Calculated properties

With rev-vdW-DF2, we obtain for trigonal In2TaTi3 [P-3m1] (remark: doubtful: it includes the strain energy of another functional's geometry) a formation enthalpy of -0.12 eV per atom. With MS0, we obtain for Cs2KCl3 [P-3m1] a formation enthalpy of -2.12 eV per atom. With SCAN+rVV10, we obtain for tetragonal Cr2V [I4/mmm] a formation enthalpy of 0.05 eV per atom. Calculations on Ag3PS4 [Pmn21] with hybrid DFT (HSE06) yield a formation enthalpy of -0.29 eV per atom. With PET-MAD-S 1.6 (machine-learned potential), we obtain for monoclinic Sn3AlCa2Ge4 [Cm] (remark: doubtful: it relaxed to a cell whose proportions differ from the given one's by over 8%) a formation enthalpy of -0.22 eV per atom. With MACE-MPA-0 (machine-learned potential), we obtain for hexagonal Ti4N2PSe [P-6m2] a formation enthalpy of -1.41 eV per atom. With DFT-LDA, we obtain for cubic RhPt3 [Pm-3m] a formation enthalpy of -0.01 eV per atom. Calculations on Rb3SeO4H [P-43m] with MACE-MPA-0 (machine-learned potential) yield a formation enthalpy of -1.25 eV per atom. Calculations on Ag3Cd [Pm-3m] with hybrid DFT (HSE06) yield a formation enthalpy of -0.06 eV per atom. With DFT (PBEsol), we obtain for TiRu2MoN4 [P3m1] a formation enthalpy of -0.26 eV per atom. Calculations on rhombohedral Mg3HgS3Se [R3m] with hybrid DFT (HSE06) yield a formation enthalpy of -1.20 eV per atom. Calculations on orthorhombic Al3In2As3P2 [Imm2] with DFT (PBEsol) yield a formation enthalpy of -0.35 eV per atom. Calculations on orthorhombic GaIn5P4Sb2 [C222] with DFT (PBEsol) yield a formation enthalpy of -0.14 eV per atom. Calculations on trigonal Pb3Se2Te [P-3m1] with PET-OMAD-S (machine-learned potential) yield a formation enthalpy of -0.47 eV per atom. Calculations on Ir2InSn [P4/mmm] with PET-OMAD-S (machine-learned potential) yield a formation enthalpy of -0.05 eV per atom. Calculations on trigonal C2NbMo3 [P-3m1] with PET-MAD-S 1.6 (machine-learned potential) yield a formation enthalpy of -0.24 eV per atom. With DFT (r2SCAN), we obtain for rhombohedral Bi2InGa [R3m] a formation enthalpy of -0.03 eV per atom. Calculations on rhombohedral MoWTaN3 [R3] with GAM yield a formation enthalpy of 0.17 eV per atom. Calculations on MgLa2Zn [Fm-3m] with MS0 yield a formation enthalpy of -0.18 eV per atom. With r2SCAN+D3(BJ), we obtain for orthorhombic Al2GeO5 [Cmcm] a formation enthalpy of -2.74 eV per atom. Calculations on tetragonal AlGa3Ba [I4mm] with PET-OMAD-S (machine-learned potential) yield a formation enthalpy of -0.40 eV per atom. With hybrid DFT (HSE06), we obtain for orthorhombic CdCuKS2 [Cmme] a formation enthalpy of -0.82 eV per atom. With DFT (r2SCAN), we obtain for monoclinic PbThK2SeS3 [Pm] a formation enthalpy of -1.64 eV per atom. With MACE-MPA-0 (machine-learned potential), we obtain for orthorhombic strontium metaniobate (SrNb2O6) [Pbam] a formation enthalpy of -2.94 eV per atom. Calculations on BaS2 [Immm] with r2SCAN+D3(BJ) yield a formation enthalpy of -1.72 eV per atom. Calculations on TiV2SnS8 [P2/m] with DFT-LDA (remark: doubtful: it includes the strain energy of another functional's geometry) yield a formation enthalpy of -0.89 eV per atom. With optPBE-vdW, we obtain for AgCu2I4 [P-42m] (remark: doubtful: it includes the strain energy of another functional's geometry) a formation enthalpy of -0.45 eV per atom. Calculations on hexagonal ZrTa3N4 [P-6m2] with DFT (PBEsol) yield a formation enthalpy of -1.37 eV per atom. Calculations on CaMgAl2 [Fm-3m] with DFT-LDA (remark: doubtful: it includes the strain energy of another functional's geometry) yield a formation enthalpy of -0.13 eV per atom. With DFT (r2SCAN), we obtain for orthorhombic WScO4 [Cmmm] a formation enthalpy of -2.86 eV per atom. Calculations on BaInAl [I4/mmm] with vdW-DF3-opt2 yield a formation enthalpy of -0.28 eV per atom. Calculations on trigonal TiSc2N3 [P-3m1] with hybrid DFT (HSE06) (remark: doubtful: it includes the strain energy of another functional's geometry) yield a formation enthalpy of -2.01 eV per atom.